Calculated properties

Y8IrGa2 in No. 12 | r²SCAN | interband ε2 (0.5 eV) 50 | interband ε2 (0.75 eV) 43 | interband ε2 (1 eV) 36 | interband ε2 (1.25 eV) 27 | interband ε2 (1.5 eV) 24 | interband ε2 (2 eV) 18
PtAu6Zn10 in No. 162 | r²SCAN | electrons per atom (filled shells, Pt 5d) 9.4 | band centre from the Fermi level (filled shells, Pt 5d) -2.98 eV | electrons per atom (filled shells, Au 5d) 9.8 | band centre from the Fermi level (filled shells, Au 5d) -5.15 eV | electrons per atom (filled shells, Zn 3d) 10 | band centre from the Fermi level (filled shells, Zn 3d) -7.64 eV
Ca3Rh2Ge7 in No. 65 | r²SCAN | nearest neighbours (Rh–Ge) 2.41 Å | nearest neighbours (Ge–Ge) 2.57 Å | nearest neighbours (Ca–Ge) 2.98 Å
Pt3Au2Ga2 in R-3m | r²SCAN (remark: metallic, and in good metals electrons carry most of the heat) | bulk over shear modulus 6.48 | longitudinal sound speed 3.50 km/s | transverse sound speed 1.25 km/s | mean sound speed 1.42 km/s | Debye temperature 166 K | minimum lattice thermal conductivity 0.51 W/(m K)
Sr3PtSb2 in No. 62 | r2SCAN with spin–orbit coupling | valence spin splitting 0.00 meV | valence spin splitting coefficient α 0.00 eV Å | conduction spin splitting 0.00 meV | conduction spin splitting coefficient α 0.00 eV Å
BiMnVO5 in No. 2 | r2SCAN+U | electron density of states mass 5.8 m_e | effective density of conduction states at 300 K 3.5e+20 per cm³ | distance to the next conduction band of its spin 0.00 eV | hole mass 4.1 m_e | hole density of states mass 5.0 m_e | effective density of valence states at 300 K 2.8e+20 per cm³
Ta2Nb5Au in No. 139 | r²SCAN | interband ε2 (0.5 eV) 102 | interband ε2 (0.75 eV) 95 | interband ε2 (1 eV) 72 | interband ε2 (1.25 eV) 41 | interband ε2 (1.5 eV) 29 | interband ε2 (2 eV) 27
Sc2FeC2 in Pnma | r²SCAN | plasma frequency 2.09 eV | rms Fermi velocity 2.57 ×10⁵ m/s | resistivity times mean free path 31.6 ×10⁻¹⁶ Ω m² | lowest plasma frequency 1.61 eV | highest plasma frequency 2.64 eV | resistivity times mean free path along best axis 21.5 ×10⁻¹⁶ Ω m²